Simulation summary

Compound  Symmetry  Case  Functional  Remark  Result
Ge3Si3N8  #174  +2.4% equibiaxial strain in (0001), other strain components zero  PET-OMAD-S (machine-learned potential)  -  strain energy 19.45 meV/atom; ⟨σ∥⟩ (tension positive) 10.96 GPa
calcite-type gallium borate  -  -  PBEsol  without LO-TO splitting  highest Γ-point phonon frequency 1236 cm⁻¹
ZnH2O2  -  two-dimensional crystal  r²SCAN  -  average electron effective mass 0.56 m_e
InAlPAs  P3m1  -  HSEsol  -  calculated band gap 1.4 eV
ZnCdAl  #99  [110] axis strained uniaxially by -3%  SCAN  -  density of states N(E) averaged over approximately EF ± 0.2 eV 0.256 states/eV per atom; ⟨vF⟩ 10.72 10⁵ m/s
TaW3  #65  -  PET-OMAD-S (machine-learned potential)  -  E_form 0.0 eV atom⁻¹
FeCoNiPt  #123  -  rSCAN  -  density of states N(E) averaged over approximately EF ± 0.2 eV 0.498 states/eV per atom; spin polarization around the Fermi energy -38.90 %; highest spin magnetic moment among all atomic sites 3.127 μ_B
Mn3Co3Ga2N2  #47  -  PBEsol  -  maximum distance from Co to its first-shell neighbors 1.859 Å
MgCaCl4  #10  -  PBE+D3(BJ)  -  low-frequency dielectric constant 6
TaNbN2  #189  -  SevenNet-0 (machine-learned potential)  -  atomic volume 11 Å^3/atom
YSc2InN4  #119  (001) biaxial strain, ε = -1%  PBE  -  atomic volume 13 Å^3/atom
CdSeMoO6  -  two-dimensional crystal, biaxially strained in plane by +0.5%  r²SCAN  -  ionization potential (IP) 8.9 eV
CoZnAsBr  R3m  +2.4% biaxial strain in the (0001) plane  PBE  -  density of states N(E) averaged over approximately EF ± 0.2 eV 0.420 states/eV per atom; ⟨vF⟩ 3.780 10⁵ m/s
In4GaPSb4  #8  -  PET-MAD-S 1.6+D3(BJ) (machine-learned potential)  -  atomic volume 31 Å^3/atom
BiSbCl6  -  two-dimensional crystal  PBEsol  -  wavenumber of the lowest-lying optical phonon at the Brillouin zone centre (negative if imaginary) -47.41 cm⁻¹
ScAl4GaN6  P3m1  -  PBEsol  -  directional harmonic mean hole mass ⟨1/mh*⟩⁻¹ 0.867 m_e